Compound & Symmetry & Case & Method & Remark & Result \\
\hline
BiTa$_{3}$O$_{9}$ & P2$_{1}$/m & (10$\bar{2}$) surface plane, terminated by 2 O, with 2 O and O beneath, from the bulk band edges & DFT (r2SCAN) & - & electron affinity 3.97 eV \\
monoclinic hafnium(IV) oxide & P2$_{1}$/c & $\mathrm{H_{i}}$–$\mathrm{Ba_{Hf}}$ center & DFT (r2SCAN) & - & binding energy (positive if they attract) (Ba_Hf(-2) + H_i(+1) → Ba_Hf–H_i(-1)) 0.78 eV; binding energy (positive if they attract) (Ba_Hf(-2) + H_i(-1) → Ba_Hf–H_i(-3)) 0.25 eV \\
B1 strontium monosulfide & - & $\mathrm{F_{S}}$ center, at the allowed chemical potentials that minimize its formation energy & r2SCAN+rVV10 with HSE06 band edges & - & formation energy with Fermi level at valence band top (charge +1) -2.14 eV; formation energy with Fermi level at valence band top (charge 0) 1.25 eV \\
Ba4GeSiS8 & Pmc21 & (110) surface, ending in 2 Ba over S, from the bulk band edges & r2SCAN+rVV10 & - & ionization energy 4.94 eV \\
SrZnPdF6 & P312 & (10-11) surface, ending in F over F and Zn, from the bulk band edges & DFT (r2SCAN) & - & electron affinity 4.63 eV \\
wurtzite gallium mononitride & P6$_{3}$mc & $\mathrm{In_{Ga}}$–$\mathrm{F_{N}}$ center & hybrid DFT (HSE06) & - & net spin moment (charge +2) 0 μB; net spin moment (charge 0) 0 μB \\
orthorhombic Gd$_{2}$TiO$_{5}$ & - & neutral $\mathrm{v_{Ti}}$ center, titanium chemical potential at its upper limit & DFT (r2SCAN) & - & formation energy 14.32 eV \\
In$_{2}$Se$_{5}$ & C2/m & - & hybrid DFT (HSE06) & - & calculated layer band gap 2.03 eV \\
normal spinel dimagnesium titanate & - & $\mathrm{Al_{Ti}}$ center & r2SCAN with HSE06 band edges & further charges may be stable & zero phonon line (electron capture at charge 0) 4.43 eV; relaxation energy (electron capture at charge 0) 1.33 eV; mean phonon energy (electron capture at charge 0) 63 meV; lower bound on the Huang Rhys factor (electron capture at charge 0) 21.2; classical barrier to nonradiative capture (electron capture at charge 0) 1.81 eV; emission peak if radiative (electron capture at charge 0) 3.10 eV \\
LiBaAs & P$\bar{6}$m2 & $\mathrm{Li_{i}}$ center & r2SCAN+rVV10 with HSE06 band edges & further charges may be stable & unpaired electrons (charge +1) 0.00; unpaired electrons (charge 0) 1 \\
Bi$_{2}$O$_{2}$(SeO$_{4}$) & Ccce & $\mathrm{O_{i}}$ center, in equilibrium with the competing phases the host would decompose into & r2SCAN with HSE06 band edges & further charges may be stable & formation energy with Fermi level in mid gap 1.68 eV \\
Sr$_{2}$Au$_{3}$GaAl$_{4}$ & P$\bar{4}$m2 & (112) surface plane, AuAl-terminated, with Sr$_{2}$AuGaAl$_{2}$ beneath & DFT (r2SCAN) & - & surface energy 0.91 J/m2 \\
Ba$_{2}$InSbSe$_{5}$ & Cmc2$_{1}$ & (010) surface plane, Se-terminated, with Se beneath, from the bulk band edges & r2SCAN+rVV10 & - & ionization energy 5.60 eV \\
Co$_{5}$Sn$_{7}$ & I4mm & (100) surface plane, Co$_{3}$Sn$_{3}$-terminated, with 2 Sn beneath & DFT (r2SCAN) & - & work function 4.40 eV \\
C$_{4}$H$_{7}$InO$_{5}$ & Cmcm & (010) surface plane, terminated by 2 H (out of C$_{2}$H$_{2}$), with 2 C (out of C$_{2}$H$_{2}$), 4 H, H, 2 C, 4 O, O, 2 H (out of C$_{2}$H$_{2}$), 2 In, 2 C (out of C$_{2}$H$_{2}$) and 4 H beneath & r2SCAN+rVV10 & - & outer atoms move out from slab middle (H) 0.13 Å \\
RhSbSe & P2$_{1}$3 & $\mathrm{N_{Se}}$ center, at the allowed chemical potentials that minimize its formation energy & r2SCAN with HSE06 band edges & - & formation energy with Fermi level in mid gap 3.93 eV \\